DFT results

## ordered Hf₀.₅Zr₀.₅O₂ (Pc), Ti_Hf, polar orthorhombic phase, Hf and Zr in alternate (001) planes, charge +1, spin 1/2, about C1 symmetry, nucleus: Zr with 7 O at 2.03 to 2.29 Å, 2.29 Å from the atom with the most spin
r2SCAN on HSE06 geometries results
remark: not checked against measurements; a lower, rearranged state exists
quadrupolar coupling constant of ⁹¹Zr: -36.5 MHz

## m-O₂Zr, Hᵢ-Fᵢ associate, charge +1, spin 1/2, about C1 symmetry, nucleus: Zr with 7 O at 2.07 to 2.24 Å, 2.19 Å from the atom with the most spin
DD-PBE0 on HSE06 geometries results
quadrupolar coupling constant of ⁹¹Zr: -33.6 MHz
spin-up minus spin-down electron count in the atom's Voronoi cell: -0.017 electrons

## zircon (O₄SiZr), V_Zr, charge -3, spin 1/2, about Cs symmetry, nucleus: Zr with 8 O at 2.13 to 2.28 Å, 4.59 Å from the atom with the most spin
DFT-HSE06 results
remark: this charge is never the stable one; the state is in doubt
quadrupolar coupling constant of ⁹¹Zr: -21.2 MHz
η_EFG: 0.11
spin-up minus spin-down electron count in the atom's Voronoi cell: -0.001 electrons
integrated d spin density inside the atomic PAW sphere: -0.001 electrons